We ran r2SCAN+rVV10 on a surface O atom (bonded to Si, and to In of the adsorbate; 1.2 Å below the adsorbate-free surface's top heavy atom) beside reacted InMe3 (split into C2H6In (on O) and C2H6 (with CH3 from the slab, with no bond to the surface)) on α-cristobalite SiO2(101) with 4.9 OCH3 per nm² (coverage 0.61 per nm²) (remark: other products may be lower) and found that its O–Si bond length is 1.59 angstrom and its length of the O-In bond to the adsorbed species is 2.07 angstrom.